Calculated properties

Crystal & Space group & Functional & Density of states N(E) averaged over approximately E$_F$ ± 0.4 eV [states/eV per atom] \\
\hline
Mg14CuAl & P-6m2 & MS0 & 0.310 \\